Simulation summary

Task: estimate the r2SCAN+rVV10 result for He in an interstitial position (He_{i}) in RbIr2Sb2 in I4/mmm.
Answer: binding energy of one added He atom -0.66 eV, volume that one added He atom takes up 8.9 Å³ and change of the cell's net moment with one He atom added 0.00 μB

Task: estimate the r2SCAN+rVV10 result for He in an interstitial position (He_{i}) in AgSn2Sb3 in Cc.
Answer: binding energy of one added He atom -0.39 eV, volume that one added He atom takes up 4.0 Å³ and change of the cell's net moment with one He atom added 0.00 μB

Task: estimate the r2SCAN result for interstitial He in TaPd6In in P4/mmm (remark: in a cell of 16 atoms).
Answer: binding energy of one added He atom -3.40 eV and volume that one added He atom takes up 12.9 Å³

Task: estimate the r2SCAN result for He in an interstitial position (He_{i}) in Sc5Zr3N8 in R-3m.
Answer: binding energy of one added He atom -3.39 eV, volume that one added He atom takes up 5.1 Å³ and change of the cell's net moment with one He atom added 0.00 μB

Task: estimate the r2SCAN result for He in an interstitial position (He_{i}) in Ba3Nb16O23 in Cmmm.
Answer: binding energy of one added He atom -1.19 eV, volume that one added He atom takes up 3.8 Å³ and change of the cell's net moment with one He atom added 0.00 μB

Task: estimate the LDA result for He in an interstitial position (He_{i}) in Y4ZrN5 in I4/m.
Answer: binding energy of one added He atom -2.20 eV, volume that one added He atom takes up 4.1 Å³ and change of the cell's net moment with one He atom added 0.00 μB

Q: What does r2SCAN give for interstitial He in HfTi2C2 in R-3m?
A: The binding energy of one added He atom is -1.64 eV, the volume that one added He atom takes up is 4.1 Å³ and the change of the cell's net moment with one He atom added is 4.42 μB.

Q: What does r2SCAN give for He in an interstitial position (He_{i}) in orthorhombic SrNbO3?
A: The binding energy of one added He atom is -1.47 eV, the volume that one added He atom takes up is 4.2 Å³ and the change of the cell's net moment with one He atom added is 0.00 μB.

Q: What does r2SCAN give for He in an interstitial position (He_{i}) in TaMoC in C2/m?
A: The binding energy of one added He atom is -4.45 eV, the volume that one added He atom takes up is 5.7 Å³ and the change of the cell's net moment with one He atom added is 0.00 μB.

Q: What does r2SCAN give for He in an interstitial position (He_{i}) in orthorhombic iridium monosilicide?
A: The binding energy of one added He atom is -3.37 eV, the volume that one added He atom takes up is 5.7 Å³ and the change of the cell's net moment with one He atom added is 0.00 μB.

Q: What does r2SCAN give for interstitial He in rock-salt ScP in Fm-3m?
A: The binding energy of one added He atom is -2.64 eV, the volume that one added He atom takes up is 7.8 Å³ and the change of the cell's net moment with one He atom added is 0.00 μB.

Q: What does r2SCAN give for interstitial He in Zr2AlC MAX phase in P63/mmc?
A: The binding energy of one added He atom is -1.31 eV, the volume that one added He atom takes up is 4.1 Å³ and the change of the cell's net moment with one He atom added is 0.00 μB.